DFT results

According to r²SCAN+rVV10, Cs2PbBrF5 (I4mm) has a density of 5.27 g/cc and a cohesive energy per atom of 3.60 eV/atom. According to r²SCAN, Ca2ZnAl2N4 (C2/c) has a density of 3.80 g/cc and a cohesive energy per atom of 4.66 eV/atom. According to r²SCAN+rVV10, RbBi2IF6 (C2/m) has a density of 6.62 g/cc and a cohesive energy per atom of 3.73 eV/atom. At the r²SCAN level, VFeCoSi (F-43m) shows a density of 7.27 g/cc, an energy relative to the most stable decomposition products of 32 meV/atom, a cohesive energy per atom of 5.10 eV/atom and a density of states at the Fermi energy of 0.29 per eV per atom. At the GGA-PBE level, Ba₃VTe₄Br (No. 140) shows a density of 5.30 g/cc, an energy relative to the most stable decomposition products of 102 meV/atom, a cohesive energy per atom of 3.83 eV/atom and a density of states at the Fermi energy of 0.10 per eV per atom. According to r²SCAN, SrSc₂ThO₆ (No. 123) has a density of 6.37 g/cc, an energy relative to the most stable decomposition products of 199 meV/atom and a cohesive energy per atom of 6.90 eV/atom. At the r²SCAN+rVV10 level, BaSn₂O₂(OH)₂ (No. 11) shows a density of 4.99 g/cc, an energy relative to the most stable decomposition products of 30 meV/atom and a cohesive energy per atom of 4.56 eV/atom. According to GGA-PBE, NaAlH₄ (No. 5) has a density of 1.09 g/cc and a cohesive energy per atom of 2.39 eV/atom. Experiment gives NaAlH4 (phase not stated) a density of 1.28 g/cm³ (experimental density, tetragonal). At the rev-vdW-DF2 level, KBiO₂ (No. 6) shows a density of 6.11 g/cc. At the GGA-PBE level, Ho₅CdIO₁₂ (No. 1) shows a density of 7.93 g/cc and an energy relative to the most stable decomposition products of -49 meV/atom. At the r²SCAN+rVV10 level, KNaAs₂Te₂O₁₂ (No. 3) shows a density of 4.53 g/cc and a cohesive energy per atom of 4.07 eV/atom. At the r²SCAN level, Mn₂NbSn (No. 131) shows a density of 7.75 g/cc, an energy relative to the most stable decomposition products of 75 meV/atom, a cohesive energy per atom of 4.08 eV/atom and a density of states at the Fermi energy of 0.67 per eV per atom. According to r²SCAN, hexagonal Y(OH)₃ has a density of 3.85 g/cc and a cohesive energy per atom of 4.91 eV/atom. In the lab, it shows a density of 3.81 g/cm³ (hexagonal). According to r²SCAN, Sr₃PtN₂ (No. 62) has a density of 5.88 g/cc, an energy relative to the most stable decomposition products of 88 meV/atom, a cohesive energy per atom of 4.11 eV/atom and a density of states at the Fermi energy of 0.17 per eV per atom. At the r²SCAN+rVV10 level, HgPdCl₄ (No. 113) shows a density of 4.79 g/cc, an energy relative to the most stable decomposition products of 57 meV/atom and a cohesive energy per atom of 2.46 eV/atom. At the r²SCAN+rVV10 level, Ti₃TaC₃O₂ (No. 156) shows a density of 6.68 g/cc, an energy relative to the most stable decomposition products of 111 meV/atom, a cohesive energy per atom of 7.44 eV/atom and a density of states at the Fermi energy of 0.17 per eV per atom. At the r²SCAN level, HfTaW₄ (No. 216) shows a density of 17.12 g/cc, a cohesive energy per atom of 7.77 eV/atom and a density of states at the Fermi energy of 0.41 per eV per atom. At the r²SCAN+rVV10 level, Cs2AgBiF6 (Fm-3m) shows a density of 5.78 g/cc and a cohesive energy per atom of 3.78 eV/atom. At the GGA-PBEsol level, WBO₄ (No. 141) shows a density of 8.15 g/cc and a density of states at the Fermi energy of 0.15 per eV per atom. According to r²SCAN+U, KFe3TiO7 (P312) has a density of 3.81 g/cc and an energy relative to the most stable decomposition products of 9 meV/atom. According to r²SCAN, CuAs₄Br (No. 2) has a density of 4.84 g/cc, an energy relative to the most stable decomposition products of -25 meV/atom and a cohesive energy per atom of 2.92 eV/atom. According to GGA-PBE, CaTe₂ (No. 205) has a density of 4.47 g/cc, an energy relative to the most stable decomposition products of 84 meV/atom and a cohesive energy per atom of 3.27 eV/atom. According to r²SCAN, CuFe₅O₈ (No. 216) has a density of 5.29 g/cc, a cohesive energy per atom of 5.07 eV/atom and a density of states at the Fermi energy of 0.115 per eV per atom. At the r²SCAN level, ZnSi(OH)₆ (No. 146) shows a density of 3.29 g/cc, an energy relative to the most stable decomposition products of 58 meV/atom and a cohesive energy per atom of 4.16 eV/atom.